Computed values

TaMo in #141 by DFT-LDA (remark: doubtful: it includes the strain energy of another functional's geometry) => configurational energy (Cmmm ordering taken as zero) 4.417 meV/atom
LaSc₃N₄ in #65, P1̄ ordering by PET-OMAD-S (machine-learned potential) => configurational energy (Cmmm ordering taken as zero) -0.748 meV/atom
NbW in R-3m by GGA-PBEsol (remark: doubtful: it includes the strain energy of another functional's geometry) => configurational energy (Cmmm ordering taken as zero) 1.908 meV/atom
TaW in I41/amd by EAM (force field) => configurational energy (Cmmm ordering taken as zero) 0.216 meV/atom
TeSe₃ in #69 by LAK (remark: doubtful: it includes the strain energy of another functional's geometry) => configurational energy (Cmmm ordering taken as zero) -14.68 meV/atom
SnSi3O8 in Cmmm, Cmm2 order by GGA-PBEsol => configurational energy (Cmmm ordering taken as zero) -0.001 meV/atom
HfZr2TiN4 in Imma, Imma order with 46% unlike pairs by r²SCAN (remark: doubtful: it includes the strain energy of another functional's geometry) => configurational energy (Cmmm ordering taken as zero) -16.62 meV/atom
Mg₄S₂SeTe in #10 by GGA-PBE => configurational energy (Cmmm ordering taken as zero) -24.18 meV/atom
TiNb in #141 by PW91 (remark: doubtful: it includes the strain energy of another functional's geometry) => configurational energy (Cmmm ordering taken as zero) -0.044 meV/atom
YScIn₂N₄ in #10 by SCAN (remark: doubtful: it includes the strain energy of another functional's geometry) => configurational energy (Cmmm ordering taken as zero) -16.94 meV/atom
Ge3SiO8 in Imm2 by GGA-PBEsol => configurational energy (Cmmm ordering taken as zero) 3.754 meV/atom